Compound & Space group & Case & Theory & Remark & Result & experiment \\
\hline
Mg₆Zn₅In₂Sb₂O₁₈F₂ & I-4 & - & r²SCAN & - & enthalpy of formation -2.21 eV per atom & - \\
Y₂Bi₂O & C2/m & (201) surface plane & r2SCAN+rVV10 & - & vacuum work function 4.15 eV & - \\
ordered In₀.₅Ga₁.₅O₃ & Cm & - & HSE & - & calculated band-gap energy 3.38 eV & In0.5Ga1.5O3 (alloy): band gap = 4.55 eV (PLD film) \\
AlSi₃As₄ & P4₃32 & - & HSE & - & magnetization M 0.00 μ_B/atom & - \\
SrGeTeO₆ & P312 & - & HSE & - & calculated Eg (direct) 5.32 eV; calculated fundamental gap including spin–orbit effects 5.13 eV & - \\
LuCo & Pm-3m & elements: metals & r²SCAN & - & lowest antisite pair formation energy 3.57 eV & - \\
CuSeO4 & Pnma & - & r2SCAN+U+rVV10 & - & modulus of rigidity (G) 27 GPa; Young's modulus E 73 GPa & - \\
Ba₃HgSnSe₂S₂F₄ & C222₁ & - & r²SCAN & - & modulus of rigidity (G) 16 GPa; Young's modulus E 40 GPa & - \\
CaSc₄O₆ & Cmcm & (130) surface plane & r²SCAN & - & vacuum work function 2.54 eV & - \\
Li2TiN2 & P-3m1 & - & r²SCAN & - & magnetization M 0.00 μ_B/atom & - \\
Li₂LaGdNb₂₀O₃₂ & P1 & - & r²SCAN & - & calculated band-gap energy 0.56 eV & - \\
ordered SnTe₀.₂₅Se₀.₇₅ & P2₁3 & - & HSE & - & calculated band-gap energy 1.36 eV & - \\
NaSrHfTaO₆ & P2₁ & - & HSE & - & calculated band-gap energy 5.05 eV & - \\
Sr₃Zr₂O₆ & Cmc2₁ & (100) surface plane & r²SCAN & may be polar & γ_surf 0.75 J/m² & - \\
Cs₂CaZrO₄ & P2/c & - & HSE & - & calculated Eg (direct) 4.00 eV & - \\
ordered Ga₀.₂₅Al₀.₇₅Te & P3m1 & - & HSE & - & calculated Eg (direct) 2.05 eV; calculated fundamental gap including spin–orbit effects 1.24 eV & - \\